Formula & System & Method & Remark & ¹⁷O quadrupolar coupling constant C_Q [MHz] \\
\hline
amorphous InGaZnO4 & O atom (bonded to 2 Ga and 1 Zn; 2.65 Å from the defect) at an O vacancy holding one H (charge +1; as H on metal; the missing O was bonded to 1 In, 2 Ga and 1 Zn; nearest metals Zn at 2.0 Å, Ga at 2.2 Å, In at 2.3 Å, Zn at 3.3 Å and Ga at 3.4 Å) & LAK on r²SCAN geometries & such values missed their lab check; a learned potential made the glass; includes a lasting rearrangement of the glass & 4.03 \\
a-In–Ga–Zn–O with cation ratio In:Ga:Zn = 1:3:2 & O atom (bonded to 3 Ga; 3.56 Å from the defect) at an O vacancy holding one H (charge +1; as H on metal; the missing O was bonded to 2 Ga and 1 Zn; nearest metals Ga at 2.0 Å, Ga at 2.0 Å, Zn at 2.9 Å, Ga at 3.2 Å and Ga at 3.3 Å) & LAK on r²SCAN geometries & such values missed their lab check; a learned potential made the glass & 5.90 \\